Computed values

With r2SCAN+U+rVV10, we obtain for cobalt titanium oxide (Co2TiO4) (Cmmm) a formation energy per atom of -2.05 eV atom⁻¹. In the lab, Co2TiO4 (Fd-3m) shows a formation enthalpy of -1447 kJ/mol (298 K).
Calculations on CsMoF4 (Pmna) with PBE yield a formation energy per atom of -2.46 eV atom⁻¹.
With r2SCAN, we obtain for gadolinium silver copper iodide (GdAgCuI5) (C2) a formation energy per atom of -0.90 eV atom⁻¹.
With r2SCAN, we obtain for Fe3Co2Ga intermetallic (P-3m1) a formation energy per atom of -0.17 eV atom⁻¹.
Calculations on silver copper fluoride (AgCuF4) (P2_1/c) with r2SCAN+rVV10 yield a formation energy per atom of -1.61 eV atom⁻¹.
Calculations on cesium mercury sulfide (Cs2Hg6S7) (P4_2nm) with r2SCAN+rVV10 yield a formation energy per atom of -0.47 eV atom⁻¹.
Calculations on LiAlSiO4 (I-4) with r2SCAN yield a formation energy per atom of -2.98 eV atom⁻¹. As measured, LiAlSiO4 (eucryptite) has a formation enthalpy of -2123.3 kJ/mol (298.15 K).
With r2SCAN, we obtain for copper manganese indium telluride (Cu3Mn2In3Te8) (C2) a formation energy per atom of -0.40 eV atom⁻¹.
With r2SCAN, we obtain for lanthanum gold oxide (LaAuO3) (C2/m) a formation energy per atom of -2.06 eV atom⁻¹.
Calculations on garnet-type Ca3Ge3Lu2O12 with r2SCANh yield a formation energy per atom of -2.94 eV atom⁻¹.
With r2SCAN, we obtain for F4Lu2O3Zr (Aem2) a formation energy per atom of -4.11 eV atom⁻¹.
With PBE, we obtain for BaMg2P2 (P-3m1) a formation energy per atom of -0.97 eV atom⁻¹.